First-principles data

Calculations on cyclo[C(CHC)CHCHCHCHCH] adsorbed on Ru(0001) with RPBE//rev-vdW-DF2 (remark: the same calculation in rev-vdW-DF2 missed its lab check) yield an energy of formation from CH4(g) and H2(g) of 9.05 eV.